Computed values

Compound  Functional  Remark  Segregation energy referenced to the identical defect in bulk TiN (negative values favor segregation) [eV]
diffusion of the pair of substitutional Cu and a vacancy on Ti sites along the Σ5 (310)[001] symmetric tilt grain boundary in rock-salt TiN  GGA-PBEsol  not checked against measurements  -1.58